Computed values

Task: estimate the rev-vdW-DF2 result for a 5-atom Mo cluster on monolayer WS2 (lowest form found, unreacted with the surface) (remark: the same calculation in r2SCAN+rVV10 missed its lab check; rests on an intact structure that is metastable against reacting with the surface).
Answer: island binding energy per atom with respect to well-separated adatoms (> 0 if bound) 2.96 eV, E_(N−1) + E_1 − E_N (adsorbed clusters and isolated adatom) 4.07 eV, energy per atom above the bulk-metal reference 2.80 eV, E_bind per atom, free-atom reference (positive = stable) 3.96 eV and energy cost of dividing into two surface-bound clusters with 3 and 2 atoms 4.35 eV

Q: What does HSE06+D3(BJ)//r²SCAN+rVV10 give for a 2-atom Au cluster on bare α-Al2O3(0001) (lowest form found, unreacted with the surface) (remark: the same calculation in r2SCAN+rVV10 missed its lab check; the flat form isn't level)?
A: The island binding energy per atom with respect to well-separated adatoms (> 0 if bound) is 1.18 eV, the E_(N−1) + E_1 − E_N (adsorbed clusters and isolated adatom) is 2.35 eV and the E_bind per atom, free-atom reference (positive = stable) is 2.14 eV.

Q: What does rev-vdW-DF2 give for a 5-atom W cluster on a free monolayer of MoS2, with one top S in 16 missing (lowest form found, unreacted with the surface) (remark: the same calculation in r2SCAN+rVV10 missed its lab check; each separated part has a vacancy of its own; rests on an intact structure that is metastable against reacting with the surface)?
A: The island binding energy per atom with respect to well-separated adatoms (> 0 if bound) is 0.97 eV, the E_(N−1) + E_1 − E_N (adsorbed clusters and isolated adatom) is 1.88 eV and the energy cost of dividing into two surface-bound clusters with 3 and 2 atoms is 2.70 eV.

Task: estimate the r²SCAN+rVV10 result for Cu2/H-Si(111), with one H on every top Si atom (putative global minimum, unreacted with the surface) (remark: this method missed its lab check; an atom lies within the surface; includes the cost of raising sunken adatoms to the surface; rests on an intact structure that is metastable against reacting with the surface).
Answer: island binding energy per atom with respect to well-separated adatoms (> 0 if bound) -0.13 eV and E_(N−1) + E_1 − E_N (adsorbed clusters and isolated adatom) -0.25 eV

Q: What does r²SCAN+rVV10 give for Rh2 cluster on W(110) (putative global minimum, unreacted with the surface) (remark: this method missed its lab check)?
A: The island binding energy per atom with respect to well-separated adatoms (> 0 if bound) is 0.02 eV, the E_(N−1) + E_1 − E_N (adsorbed clusters and isolated adatom) is 0.05 eV, the energy per atom above the bulk-metal reference is -0.55 eV and the E_bind per atom, free-atom reference (positive = stable) is 6.34 eV.

Q: What does PBEsol give for Cu 5-atom cluster supported on TiN(111) with a complete O layer occupying the next layer of N sites (putative global minimum, unreacted with the surface) (remark: the same calculation in r2SCAN+rVV10 missed its lab check; an idealized termination)?
A: The island binding energy per atom with respect to well-separated adatoms (> 0 if bound) is 0.59 eV, the E_(N−1) + E_1 − E_N (adsorbed clusters and isolated adatom) is 0.64 eV, the energy per atom above the bulk-metal reference is 1.48 eV, the E_bind per atom, free-atom reference (positive = stable) is 2.60 eV and the energy cost of dividing into two surface-bound clusters with 3 and 2 atoms is 1.81 eV.

Q: What does r²SCAN+rVV10 give for 2-atom molybdenum nucleus on α-cristobalite SiO2(101) bearing 4.9 single (non-geminal) silanols per nm² (putative global minimum, unreacted with the surface) (remark: this method missed its lab check; rests on an intact structure that is metastable against reacting with the surface)?
A: The island binding energy per atom with respect to well-separated adatoms (> 0 if bound) is 1.42 eV, the E_(N−1) + E_1 − E_N (adsorbed clusters and isolated adatom) is 2.84 eV, the energy per atom above the bulk-metal reference is 4.19 eV and the E_bind per atom, free-atom reference (positive = stable) is 1.80 eV.

Task: estimate the RPBE result for Co5 cluster on Ru(0001) (putative global minimum, unreacted with the surface) (remark: the same calculation in r2SCAN+rVV10 missed its lab check).
Answer: island binding energy per atom with respect to well-separated adatoms (> 0 if bound) 0.33 eV, E_(N−1) + E_1 − E_N (adsorbed clusters and isolated adatom) 0.64 eV, energy per atom above the bulk-metal reference 0.48 eV, E_bind per atom, free-atom reference (positive = stable) 3.87 eV and energy cost of dividing into two surface-bound clusters with 3 and 2 atoms 0.79 eV